Computed values

HSE06 ΔSCF on r²SCAN+rVV10 geometries gives a surface Ti atom (bonded to 5 O, and to Cl of the adsorbate; 0.8 Å below the adsorbate-free surface's top heavy atom; one of 3 alike) beside intact adsorbed ZrCl4 on pristine (101) facet of anatase TiO2 (θ = 0.86 nm⁻²) (remark: its lab check passed, but had no case like this; its calibration, in a metal, may not carry over; less sure, as electrons probably drifted into a level that the hole pulls down; less sure for a transition metal in a compound) a core-level Ti 2p3/2 binding energy (from the vacuum level of the adsorbate-free surface, calibrated to one measured line) of 463.67 eV.